First-principles data

According to r²SCAN + one-dimensional multiphonon theory with HSE06 coupling, niobium incorporated on the aluminum sublattice (NbAl) in corundum (Al2O3) (N↑ − N↓ equivalent to 1 μB at q = +1 and 2 μB at q = 0) (remark: other routes probably dominate; such values missed their lab check badly, and real capture can be far faster) has an electron trapping cross-section at room temperature, direct multiphonon mechanism, trap charge +1 before capture of 3.3e-21 cm².